Simulation summary

| Crystal | Symmetry | Functional | Shear strain corresponding to the ideal shear strength [%] | Theoretical shear strength of the (001) planes in the a direction [GPa] |
|---|---|---|---|---|
| rhombohedral Mg₅Ta₃N₈ | R-3m | r²SCAN | 20 | 16.2 |
| orthorhombic Co₂O₃ | Pbcn | r²SCAN | 20 | 22.5 |
| rhombohedral LaPrAl₂O₆ | R32 | r²SCAN | 19 | 19.6 |
| trigonal Hf₃CdB₄ | P3m1 | r²SCAN | 4 | 2.6 |